DFT results

formula & functional & remark & permeation transition-state energy relative to the gas phase [eV] & energy difference between the permeation transition state and the physisorbed state [eV] \\
\hline
single H$_{2}$S molecule on suspended graphene with a one-ring hexavacancy whose 6 edge carbons are substituted by oxygen & rev-vdW-DF2 on r2SCAN+rVV10 geometries & r2SCAN+rVV10 missed its lab check on the few such cases measured; partly strain, at r2SCAN+rVV10's lattice constant & 1.05 & 1.29 \\